[r²SCAN+U] Rb2FeO3 in Ama2: density ρ = 3.98 g/cm³, energy above the lowest-energy combination of other phases = 57 meV per atom
[DFT-r2SCAN] hexagonal ZrTi2Fe3 in #194: density ρ = 6.45 g/cm³, cohesive energy per atom = 4.80 eV atom⁻¹, electronic DOS g(E_F) = 0.969 per eV per atom
[DFT-r2SCAN] rhombohedral Li2CaCd4P4 in #166: density ρ = 4.59 g/cm³, cohesive energy per atom = 2.72 eV atom⁻¹
[DFT-r2SCAN] tetragonal CaMn2PN4 in #121: density ρ = 4.41 g/cm³, energy above the lowest-energy combination of other phases = 19 meV per atom, cohesive energy per atom = 4.77 eV atom⁻¹, electronic DOS g(E_F) = 0.15 per eV per atom
[DFT-r2SCAN] CaPd2Si in R-3m: density ρ = 6.02 g/cm³, energy above the lowest-energy combination of other phases = 118 meV per atom, cohesive energy per atom = 4.47 eV atom⁻¹, electronic DOS g(E_F) = 0.50 per eV per atom
[DFT-PBE] monoclinic La2ZrO5 in #11: density ρ = 5.61 g/cm³, energy above the lowest-energy combination of other phases = 15 meV per atom, cohesive energy per atom = 7.24 eV atom⁻¹
[r²SCAN+U] tetragonal MnCrAsO6 in #113: density ρ = 5.44 g/cm³
[DFT-PBE] cubic K2WBr6 in #225: density ρ = 4.11 g/cm³, energy above the lowest-energy combination of other phases = 10 meV per atom, cohesive energy per atom = 3.09 eV atom⁻¹, electronic DOS g(E_F) = 0.67 per eV per atom
[r²SCAN+U] triclinic Mn2F5 in #2: density ρ = 3.89 g/cm³, energy above the lowest-energy combination of other phases = 21 meV per atom [experiment: Mn2F5 (phase not stated): density 3.86 g/cm³ (powder, directly measured, not X-ray)]
[r²SCAN+rVV10] trigonal K4Nb4V2O17 in #164: density ρ = 3.96 g/cm³, energy above the lowest-energy combination of other phases = 30 meV per atom, cohesive energy per atom = 6.03 eV atom⁻¹
[r²SCAN+U] monoclinic alumina in #12: density ρ = 3.68 g/cm³ [experiment: Al2O3 (phase not stated): density 3.97 g/cm³ (298 K, fibers)]
[DFT-r2SCAN] rhombohedral NaSc(CO3)2 in #148: density ρ = 2.83 g/cm³, energy above the lowest-energy combination of other phases = -106 meV per atom, cohesive energy per atom = 5.98 eV atom⁻¹
[DFT-r2SCAN] tetragonal Ca2ZrGeN4 in #82: density ρ = 4.19 g/cm³, energy above the lowest-energy combination of other phases = 172 meV per atom, cohesive energy per atom = 5.22 eV atom⁻¹
[DFT-r2SCAN] cubic AlCr5S8 in #216: density ρ = 3.55 g/cm³, energy above the lowest-energy combination of other phases = -25 meV per atom, cohesive energy per atom = 4.27 eV atom⁻¹
[DFT-r2SCAN] monoclinic BeB7 in #8: density ρ = 2.40 g/cm³, energy above the lowest-energy combination of other phases = -52 meV per atom, cohesive energy per atom = 5.98 eV atom⁻¹
[r²SCAN+rVV10] CaMnO3 in Pnma: density ρ = 4.68 g/cm³, energy above the lowest-energy combination of other phases = -9 meV per atom, cohesive energy per atom = 5.54 eV atom⁻¹
[r²SCAN+rVV10] rhombohedral Li2SeBr6 in #148: density ρ = 4.10 g/cm³, energy above the lowest-energy combination of other phases = -7 meV per atom, cohesive energy per atom = 2.51 eV atom⁻¹
[DFT-PBE] Cs3NbSe4 in I-43m: density ρ = 3.91 g/cm³, cohesive energy per atom = 3.59 eV atom⁻¹
[r²SCAN+rVV10] monoclinic mercurous tungstate in #13: density ρ = 8.24 g/cm³, energy above the lowest-energy combination of other phases = 86 meV per atom, cohesive energy per atom = 4.47 eV atom⁻¹
[DFT-r2SCAN] Cu2AsP3 in P-1: density ρ = 4.87 g/cm³, energy above the lowest-energy combination of other phases = 32 meV per atom, cohesive energy per atom = 3.57 eV atom⁻¹
[DFT-r2SCAN] tetragonal EuRh4SbAs2 in #123: density ρ = 9.48 g/cm³, cohesive energy per atom = 4.76 eV atom⁻¹, electronic DOS g(E_F) = 0.48 per eV per atom
[r²SCAN+rVV10] rhombohedral CuZr2NbSe6 in #148: density ρ = 6.22 g/cm³, energy above the lowest-energy combination of other phases = 79 meV per atom, cohesive energy per atom = 5.08 eV atom⁻¹, electronic DOS g(E_F) = 0.42 per eV per atom
[r²SCAN+rVV10] rhombohedral cesium bismuth bromide in #160: density ρ = 4.92 g/cm³, energy above the lowest-energy combination of other phases = -21 meV per atom, cohesive energy per atom = 2.91 eV atom⁻¹ [experiment: Cs3Bi2Br9 (P-3m1): density 4.65 g/cm³]
[DFT-r2SCAN] hexagonal YbGa2 in #194: density ρ = 8.61 g/cm³, energy above the lowest-energy combination of other phases = -55 meV per atom, cohesive energy per atom = 3.24 eV atom⁻¹, electronic DOS g(E_F) = 0.29 per eV per atom
[DFT-r2SCAN] trigonal NaIr2P2 in #152: density ρ = 8.92 g/cm³, energy above the lowest-energy combination of other phases = -18 meV per atom, cohesive energy per atom = 5.07 eV atom⁻¹, electronic DOS g(E_F) = 0.38 per eV per atom
[r²SCAN+rVV10] α-lithium metaborate: density ρ = 2.31 g/cm³, cohesive energy per atom = 5.98 eV atom⁻¹ [experiment: density 2.18 g/cm³]
[DFT-r2SCAN] monoclinic B36O5 in #8: density ρ = 2.59 g/cm³, energy above the lowest-energy combination of other phases = 14 meV per atom, cohesive energy per atom = 6.38 eV atom⁻¹
[DFT-r2SCAN] tetragonal Li2PbMgO4 in #119: density ρ = 6.17 g/cm³, energy above the lowest-energy combination of other phases = 11 meV per atom, cohesive energy per atom = 4.30 eV atom⁻¹
[DFT-r2SCAN] Ca3SiO in Pnma: density ρ = 2.63 g/cm³, cohesive energy per atom = 4.39 eV atom⁻¹
[r²SCAN+D4] monoclinic CdGeI4 in #12: density ρ = 5.25 g/cm³, energy above the lowest-energy combination of other phases = 5 meV per atom
[DFT-r2SCAN] tetragonal EuBeSiO4 in #82: density ρ = 4.82 g/cm³, energy above the lowest-energy combination of other phases = 6 meV per atom, cohesive energy per atom = 6.28 eV atom⁻¹
[DFT-r2SCAN] MnFe2N3 in Cmc21: density ρ = 5.25 g/cm³, energy above the lowest-energy combination of other phases = 74 meV per atom, cohesive energy per atom = 4.71 eV atom⁻¹, electronic DOS g(E_F) = 0.35 per eV per atom